{"formula": "the third transition state in the aqueous cleavage of the Ga-O bond of Ga(OH)2(H2O)-OSi(OH)3 (a cluster model of a silicate of Ga) by HF2⁻", "case": "3 further explicit waters, etchant at 1 mol/L, a path on which the metal first binds the new group; at this point: H transfer", "xc": "ωB97M-V/SMD//B3LYP-D4", "Wiberg bond index (WBI) for the Ga-O bond to the departing group": 0.37, "central Ga atomic charge (IAO) [e]": 1.36, "net atomic charge of the leaving O from IAO population analysis [e]": -0.95}
{"formula": "the first transition state in the aqueous cleavage of the Ga-O bond of Ga(OH)2(H2O)-OGa(OH)2(H2O) (a cluster model of Ga2O3) by oxalic acid", "case": "3 further explicit waters, etchant at 1 mol/L, a path on which the metal first binds the new group; at this point: Ga-O forms", "xc": "ωB97M-V/SMD//B3LYP-D4", "Wiberg bond index (WBI) for the Ga-O bond to the departing group": 0.50, "central Ga atomic charge (IAO) [e]": 1.41, "net atomic charge of the leaving O from IAO population analysis [e]": -0.84, "forming-bond Ga–O Wiberg index": 0.04}
{"formula": "second transition state in the aqueous cleavage of the Ga-O bond of Ga(OH)2(H2O)-OSn(OH)3 (a cluster model of an oxide of In, Ga, Zn or Sn, such as IGZO or ITO) by HF2⁻", "case": "3 further explicit waters, etchant at 1 mol/L, a path on which the metal first binds the new group; at this point: Ga-O breaks", "xc": "ωB97M-V/SMD//B3LYP-D4", "Wiberg bond index (WBI) for the Ga-O bond to the departing group": 0.12, "central Ga atomic charge (IAO) [e]": 1.37, "net atomic charge of the leaving O from IAO population analysis [e]": -0.90}
{"formula": "second intermediate in the aqueous cleavage of the Ga-O bond of Ga(OH)2(H2O)-OZn(OH)(H2O)2 (a cluster model of an oxide of In, Ga, Zn or Sn, such as IGZO or ITO) by oxalic acid", "case": "3 further explicit waters, etchant at 1 mol/L, a path on which the metal first binds the new group; at this point: with the bond whole and a new group other than water on the metal", "xc": "ωB97M-V/SMD//B3LYP-D4", "Wiberg bond index (WBI) for the Ga-O bond to the departing group": 0.49, "central Ga atomic charge (IAO) [e]": 1.31, "net atomic charge of the leaving O from IAO population analysis [e]": -0.99}
{"formula": "second transition state in the aqueous cleavage of the Ga-O bond of Ga(OH)2(H2O)-OSi(OH)3 (a cluster model of a silicate of Ga) by HF2⁻", "case": "3 further explicit waters, etchant at 1 mol/L, a path on which the metal first binds the new group; at this point: Ga-F forms", "xc": "ωB97M-V/SMD//B3LYP-D4", "Wiberg bond index (WBI) for the Ga-O bond to the departing group": 0.60, "central Ga atomic charge (IAO) [e]": 1.39, "net atomic charge of the leaving O from IAO population analysis [e]": -1.01, "forming-bond Ga–F Wiberg index": 0.12}